Calculated properties

r2SCAN+rVV10 on rev-vdW-DF2 geometries gives an ordered monolayer of the carboxylic acid C7HF5O2 (R-COOH → RCOO* + ½ H2, R = pentafluorophenyl) on pristine Ru(0001) (coverage 3.17 molecules nm⁻², 2 per surface cell) (remark: this kind of calculation missed its lab check; such changes were mostly too negative) a change in work function on coating of -0.09 eV.
HSE06 ΔSCF on r2SCAN geometries gives an O atom (neighbours Ga at 1.95 Å (which has 4 O), Zn at 2.07 Å (3 O), Zn at 2.09 Å (5 O), In at 2.11 Å (4 O); 2.42 Å from the defect) at an O vacancy (charge 0; the missing O was bonded to 1 In, 1 Ga and 1 Zn; nearest metals Ga at 1.6 Å, Zn at 1.8 Å, In at 2.5 Å, Zn at 3.2 Å and Ga at 3.3 Å) in amorphous InGaZnO_x (In/Ga/Zn molar ratio 1/2/1) (remark: not checked against measurements; a learned potential made the glass) a core-level O 1s binding-energy shift (relative to its element's mean in the defect-free film) of 0.14 eV.
optB88-vdW on rev-vdW-DF2 geometries gives an ordered monolayer of the phosphonic acid C10H6F17O3P (R-PO(OH)2 → RPO3H* + ½ H2, R = 1H,1H,2H,2H-perfluorodecyl) on pristine Cu(110) (remark: not checked against measurements; a thicker slab binds a little more weakly; a small difference, which magnifies errors) a reaction energy per added molecule (on going from 2.79 to 3.19 per nm², negative if favourable) of -3.5 eV and a reaction energy per added molecule (on going from 3.19 to 3.72 per nm², negative if favourable) of -3.7 eV.
binary-encounter-Bethe (BEB) theory on G0W0 levels//ωB97X-D3(BJ) predicts that gaseous SiCl3(NHtBu) (name: (tert-butylamino)trichlorosilane) (remark: not checked against measurements) has a total electron-impact ionization cross section at 10 eV of 0.0256 Å², a total electron-impact ionization cross section at 12 eV of 0.326 Å², a total electron-impact ionization cross section at 15 eV of 2.96 Å², a total electron-impact ionization cross section at 20 eV of 9.19 Å², a total electron-impact ionization cross section at 30 eV of 18.0 Å² and a total electron-impact ionization cross section at 50 eV of 25.1 Å².
r2SCAN+rVV10 predicts that the reaction SiCl4(g) → SiCl3* + Cl* (dissociative adsorption) at neighbouring atoms of two dimers in one row (bare Si and bare Si) on Si(001)-(2×1):H surface, apart from the reacting sites (in-plane supercell area 2.36 nm²) has a length of the new Si-Si bond in the product of 2.34 Å and a length of the new Cl-Si bond in the product of 2.08 Å.
DD-PBE0 gives interstitial H in amorphous In-Ga-Sn-Zn oxide (In:Ga:Sn:Zn = 2:1:1:2) (mean over samples) (remark: a learned potential made the glass; the activation energy is too high, to judge by measurements on In-Ga-Zn oxides) a long-range migration barrier from the deepest site (charge +1) of 1.40 eV.
HSE06 ΔSCF on r2SCAN+rVV10 geometries predicts that a surface Si atom (bonded to 3 N, and to F of the adsorbate; 0.4 Å below the adsorbate-free surface's top heavy atom) beside intact adsorbed octafluorocyclobutane on bare β-Si3N4(0001) (coverage 0.67 per nm²) (remark: its lab check passed, but had no case like this; the surface is metastable, as it has a lower form; at best metastable, as a reacted form is lower) has a core-level Si 2p3/2 binding energy (from the vacuum level of the adsorbate-free surface, calibrated to one measured line) of 107.67 eV and a core-level Si 2p3/2 binding-energy shift (relative to the substrate's own line) of 0.85 eV.
DFT-r2SCAN predicts that Sb substituting for Si at the coincidence interface of tetragonal MoSi2(110) with N-terminated TiN(111) (one solute atom per 0.71 nm², matched at 4:9 surface cells, rotated by 0.1°, TiN strained by 0.9% and 0.6%) (remark: not checked against measurements; an idealized interface, with no sites tried inside the TiN) has a segregation energy from a substitutional site in bulk MoSi2 (negative if bound) (most stable site) of -1.77 eV.
r2SCAN with HSE06 band edges predicts that vanadium (V, which isn't a vacancy) on Al's site in ScAl7N8 (Cm) (an ordered alloy, on the 2a site with 4 N neighbours at a mean 1.91 Å) (remark: such peaks were too low in GaN; this method missed its lab check on levels) has an emission peak if radiative (hole capture at charge 0) of 2.03 eV.
PBEsol on HSE06 geometries predicts that Cr on La's site in hexagonal La2O3 (P-3m1) (charge +1, spin 1, about C3v symmetry, nucleus: La with 7 O at 2.33 to 2.69 Å, 3.38 Å from the atom with the most spin, mean of 3 alike) (remark: hardly checked against measurements for such a metal; the isotropic part lacks core polarization) has an isotropic ¹³⁹La hyperfine coupling a of 25.1 MHz and an axial ¹³⁹La hyperfine coupling b (A∥ = a + 2b) of 1.66 MHz.
r2SCAN+rVV10 on rev-vdW-DF2 geometries predicts that an ordered monolayer of the alcohol C4H10O (R-OH → RO* + H*, R = butyl, H* on a surface anion) on adsorbate-free GaN(101̄0) (coverage 4.06 molecules nm⁻², 2 per surface cell) (remark: this kind of calculation missed its lab check; such changes were mostly too negative) has a change in work function on coating (the step in the vacuum level, with no band bending) of -0.29 eV.
ωB97M-V/SMD//B3LYP-D4 gives hydrolytic cleavage of the zirconium–oxygen bond of the ZrO₂ model compound Zr(OH)₃-OZr(OH)₃ by H2O in an aqueous medium (model with 2 extra explicit waters, bond hydrolysis in pure water) (remark: this method missed its lab check; includes the metal's uptake of water; the metal may hold too few waters; forms with a further bridge, which can be much lower, were left out) an electronic energy of the reactant complex relative to the separated reactants of -125.7 kJ/mol, an electronic energy of the transition state relative to the separated reactants (Zr-O breaks) of -74.1 kJ/mol and an electronic energy of the product complex relative to the separated reactants of -77.7 kJ/mol.
DFT-r2SCAN gives TiSi2 (Cmcm) (C49 structure, axes a < c < b, in shear on (010) along [100], other stresses relaxed) (remark: past the first instability in r2SCAN) a strain energy (at 21% shear strain) of 193.6 meV/atom, a strain energy (at 22.8% shear strain) of 219.1 meV/atom and a strain energy (at 24.5% shear strain) of 242.4 meV/atom.
rev-vdW-DF2 gives the reaction Ni(CH2CHCH2)(Cp)* → Ni(CH2CHCH2)* + (Cp)* on Si-terminated NiSi2(111) precovered with 5.2 I per nm² (slab cell with a surface area of 1.15 nm²) (remark: this method missed its lab check on clean surfaces' barriers; DFT didn't follow the whole path; it binds differently on the clean surface; the clean surface's value is doubtful) an energy of the transition state less that on the clean surface, both relative to the gas of 1.26 eV.
ωB97X-D3(BJ) gives the gas-phase ligand exchange SnCl2 + BBr3 → SnBrCl + BBr2Cl a transition-state entropy at 298 K and 1 bar (relative to the separated reactants, singlet path, step 2 of 2) of -167.3 J/(mol K) and a zero-point contribution to the transition-state enthalpy (relative to the separated reactants, singlet path, step 2 of 2) of 1.0 kJ/mol.
DD-r2SCAN gives the Zn_In-v_In associate in c-In₂O₃ (6-fold O-coordinated In site (mean distance 2.18 Å) and 6-fold O-coordinated In site (mean distance 2.19 Å), total magnetic moment 2 μB for q = 0 and 1 μB for q = -1) a transition level above valence band (0/-1) of 2.12 eV and a transition level below conduction band (0/-1) of 1.40 eV.